First-principles data

Crystal, Symmetry, System, Functional, Remark, Result
cluster of 3 Pd atoms on Ru(0001) precovered with 0.25 ML of O at hcp sites in a (2×2) pattern, -, "lowest-energy isomer identified, without surface reaction", DFT (PBEsol), the same calculation in r2SCAN+rVV10 missed its lab check; rests on an intact structure that is metastable against reacting with the surface, energy released per atom when isolated adatoms aggregate into the cluster (positive if exothermic) 0.19 eV; E_detach (one atom to an isolated adatom) 0.45 eV; energy per atom above the bulk-metal reference 0.58 eV; E_b/n relative to isolated gas-phase atoms (positive = bound) 3.86 eV
RuAl(110) (clean surface), -, "Cl atom (bonded to Hf, and to Ru of the surface; one of 4 alike) of intact adsorbed HfCl4, surface coverage 1.00 nm⁻²", r2SCAN ΔSCF on r2SCAN+rVV10 geometries, "its lab check passed, but had no case like this; at best metastable, as a reacted form is lower", "Cl 2p3/2 BE (vs. E_F, one-point calibration to experiment) 198.70 eV"
bond breaking in a free VO molecule to give neutral V and O atoms, -, -, ωB97M-V//ωB97X-D3(BJ), "not checked against measurements; unsure, as CCSD(T) disagrees; a ground state's spin is unsure", bond dissociation energy at 0 K 6.05 eV
the gas-phase dissociative ionization e⁻ + Ru(dmae) → Ru⁺ + dmae + 2 e⁻, -, dmae: 2-dimethylaminoethoxo, B2GP-PLYP-D3(BJ)//ωB97X-D3(BJ), not checked against measurements; a ground state's spin is unsure; spin-contaminated; an atom's spin-orbit lowering may be too small, thermochemical threshold E_th(0 K) 10.50 eV
low-density a-InGaZnO4 (ρ = 5.24 g/cm³), -, "O atom (neighbours Zn at 1.94 Å (which has 4 O), Zn at 1.96 Å (4 O), In at 2.00 Å (4 O); 3.72 Å from the defect) at an O vacancy (charge 0; the missing O was bonded to 1 In, 1 Ga and 1 Zn; nearest metals Zn at 1.7 Å, In at 1.7 Å, Ga at 2.8 Å, In at 3.1 Å and Ga at 3.3 Å), broadening of 1 eV, energy axis shifted so the ZnO peak matches experiment", r2SCAN with half a core hole, not checked against measurements; a learned potential made the glass, X-ray absorption cross-section σ at O K-edge peak 1 of 2 1.19 Mb; σ_abs at O K-edge peak 2 of 2 0.81 Mb
gas-phase dissociative ionization e⁻ + TeCl(NMe2) → TeCl + NMe2⁺ + 2 e⁻, -, -, PBE0-D3(BJ)//ωB97X-D3(BJ), "not checked against measurements; a ground state's spin is unsure; the ion is taken intact, though it has a lower isomer", thermochemical threshold E_th(0 K) 10.59 eV
amorphous indium-zinc oxide (1:2 In:Zn), -, "O atom (bonded to 1 In and 3 Zn; 3.52 Å from the defect) at interstitial H (charge -1; as H on metal; nearest metals In at 1.9 Å, In at 1.9 Å, In at 3.1 Å, Zn at 3.1 Å and Zn at 3.2 Å)", r2SCAN meta-GGA, "not checked against measurements; a learned potential made the glass; usually not the lowest form at this charge; without the cell's charged background, about 0.2 eV higher per unit of positive charge; with the core hole its sign may differ", initial-state O 1s core-level shift (CLS) from the mean O binding energy in the defect-free film 0.10 eV; initial-state O 1s core-level binding energy shift relative to the same atom in the defect-free structure 0.05 eV
3C-SiC, F-43m, "Ni on C's site, neutral", r2SCAN meta-GGA, -, smallest eigenvalue of the on-site force-constant matrix of Ni 13.4 eV/Å²; intermediate principal on-site spring constant k_mid of nickel 18.6 eV/Å²; maximum principal value of the onsite force-constant tensor Φ_ii of the nickel atom 32.3 eV/Å²
InGaZnO4 (R3m) containing 1.4×10²¹ cm⁻³ of Ge_Zn defects (11.1% of Zn sites), -, "layered Ga/Zn ordering, periodically repeated neutral impurities, r2SCAN lattice of the pure host crystal, spin-orbit coupling not included", TASK on r2SCAN geometries, not checked against measurements, "doping-induced valence band edge shift (aligned at the host cores) -0.175 eV; VBM spectral weight 73 %; VBM weight on Ge 0.1 %; shift of the conduction band minimum on doping, referenced to the host atomic cores -0.265 eV; band-unfolding weight of the CBM state 96 %; germanium character of the conduction band edge 2.7 %"
Zr at the Σ3 (111)[1-10] symmetric tilt grain boundary in fcc Cu, -, one solute atom per 0.66 nm², RPBE, only its sign in r2SCAN was checked against measurements, "free-surface minus interface segregation energy per solute atom (Rice-Wang, negative = embrittling), with the most stable site on either fracture surface -0.04 eV"
hydrogenated amorphous silicon carbide (SiC:H) with 42% H (modelled as Si40C44H60), -, "reaction Si-H + H2 → Si-H + H2 of one molecule with one Si-H bond, at one 1.48 Å bond picked as typical, with the attacked Si bonded to H at 1.48, C at 1.84, C at 1.88 and C at 1.95 Å, and the leaving H to 1 Si, at the transition state", r2SCAN+rVV10, the glass is a bond-switching model; other bonds change too, imaginary-mode wavenumber with the rest of the host held rigid 1226 cm-1; leaving-group distance d(Si–H_lg) at the attacked Si 1.74 Å; distance from the molecule-derived attacking H to the attacked Si site 1.71 Å; distance d(H–H) between the molecule's attacking atom and the atom being transferred 1.18 Å; separation between the leaving and transferred hydrogen atoms 0.94 Å
the reaction MoO2Br2* → MoOBr2* + O* on Mo(110) precovered with 10.7 Si per nm², -, 1.12 nm² cell, harmonic transition-state theory on r2SCAN+rVV10//rev-vdW-DF2, "the same calculation in rev-vdW-DF2 missed its lab check on clean surfaces' barriers; the barrier may be far too high, as the path may not begin at the reactant's lowest pose; only an estimate, as no saddle converged; may be too fast, as any rise to the separated fragments isn't counted", log10 of the fraction of gas-phase collisions with the surface that lead to reaction at 300 °C 0.0
α-cristobalite SiO2(101) with 4.9 single silanols per nm², -, "C atom (in C4H11N2, which has no bond to the surface; bonded to 2 N and C) of reacted N,N'-dimethylacetamidine (turned into C4H11N2 (with H from the slab, with no bond to the surface)), coverage 0.61 per nm²", r2SCAN+rVV10, other products may be lower, C–N bond length 1.32 Å; interatomic distance between bonded C atoms 1.49 Å; height z (z = 0 at the top heavy atom of the adsorbate-free surface) 1.5 Å
the aqueous cleavage of the Si-O bond of Si(CH3)2(OH)-OSi(OH)3 (a cluster model of a low-k organosilicate) by acid hydrolysis with H3O⁺, -, "3 further explicit waters, etchant at 1 mol/L, associative path", LC-ωPBE-D3(BJ)/SMD//B3LYP-D4, "this method missed its lab check; probably too high, as the hydronium must stay beside the bond", ΔG‡ at 25 °C (maximum rise in G from the reactants or any prior minimum) 102.9 kJ mol⁻¹; decadic logarithm of the Eyring–Polanyi rate per bond in s⁻¹ at 25 °C with etchant at 1 mol dm⁻³ -5.2
Pt(111) without adsorbates, -, "one impact of a neutral 6.8 eV Xe atom, 45° off normal, 0 K slab, initial line of flight 0.70 and 1.57 Å from two Pt atoms of the top layer, depth z positive into the slab from the outermost host atom", r2SCAN molecular dynamics, "one trajectory, not a mean", increase in potential energy at t = 1.3 fs -0.07 eV; increase in potential energy at t = 24 fs -0.11 eV; increase in potential energy at t = 44.4 fs -0.11 eV; increase in potential energy at t = 64.9 fs 0.02 eV; increase in potential energy at t = 85.8 fs 0.57 eV; increase in potential energy at t = 108.1 fs 1.74 eV
isolated neutral Li–Ne atom pair, -, "lowest state found, E(AB) − E(A) − E(B)", scalar-relativistic MP2, not checked against measurements, interaction energy at a separation of 1.2 Å 3.476 eV; interaction energy at a separation of 1.3 Å 2.133 eV; interaction energy at a separation of 1.4 Å 1.338 eV; interaction energy at a separation of 1.5 Å 0.867 eV; interaction energy at a separation of 1.6 Å 0.589 eV; interaction energy at a separation of 1.8 Å 0.327 eV